Computed values

Within DFT (r2SCAN), the neutral point defect Mo<sub>Ti</sub> in Hf1 Mo2 N2 Ti1 [Pm, no. 6] (periodic cell with 24 atoms) is found to have a mean outward displacement of first-shell atoms from the defect site of 0.037 Å and a largest host-atom relaxation distance of 0.054 Å.

Ca1 Ga1 In1 La1 [F-43m, no. 216] was studied in DFT (r2SCAN), where its ΔH<sub>f</sub> equals -0.57 eV/atom.

A neutral Ag interstitial in Ag3VSe4 [P-43m] (32-atom cell, from the pure elements) was studied in r2SCAN+D3(BJ), where its defect formation energy equals 0.65 eV.

Within r2SCAN+SOC, the (10-10) face of La3 Pt2 Rh1 Sn3 [P-62m, no. 189] (thickness t = 6.6 Å) is found to have a calculated band gap E<sub>g</sub> of 0.00 eV.

Within LC-ωPBE, the neutral point defect V<sub>C</sub> in C1 Mn1 O3 [P2/c, no. 13] (periodic cell with 40 atoms) (remark: not the ground state; doubtful) is found to have a calculated widest band gap in the vicinity of the Fermi level of 5.246 eV and a calculated energy of the lowest unoccupied state relative to the highest occupied state of 5.246 eV.

The (100) face of Au1 Pt1 W1 [P4/nmm, no. 129] (thickness t = 9.7 Å) was studied in hybrid DFT (HSE06) (remark: doubtful: it includes the strain energy of another functional's geometry), where its E<sub>surf</sub> equals 2.25 J m-2.

Within DFT-PBEsol, the (110) face of Cr1 Mo3 Nb4 [P4/mmm, no. 123] (thickness t = 4.5 Å) is found to have a net spin moment of 0.23 Bohr magnetons per atom.

Within r2SCAN+rVV10, the (110) face of In2 Mg1 Ru1 [Cmcm, no. 63] (thickness t = 9.7 Å) (remark: doubtful: it includes the strain energy of another functional's geometry) is found to have an E<sub>surf</sub> of 1.42 J m-2.

Within DFT (r2SCAN), the (11-20) surface of LiTbSe2 [R-3m] (4.0 Å film) is found to have an ionization potential of 5.19 eV.

Within DFT-PBEsol, the neutral point defect V<sub>Si</sub> in Os2 Si2 U1 [C2/m, no. 12] (periodic cell with 30 atoms) is found to have a near-Fermi-level density of states (DOS, window half-width ≈ 0.4 eV) of 1.219 states/eV per atom, a near-E<sub>F</sub> spin polarization of 3.15 %, a net μ<sub>spin</sub> per cell of 0.996 μB and a largest on-site spin moment of 1.591 μB.

The (110) surface of RhCo4 [I4/mmm] (7.2 Å film) was studied in hybrid DFT (HSE06) (remark: doubtful: it includes the strain energy of another functional's geometry), where its E<sub>surf</sub> equals 1.79 J m-2.

Within r2SCAN+rVV10, the neutral point defect H<sub>i</sub> in Ge2 Ru3 Sc3 Si1 [P-62m, no. 189] (periodic cell with 27 atoms) is found to have a near-Fermi-level density of states (DOS, window half-width ≈ 0.4 eV) of 0.304 states/eV per atom.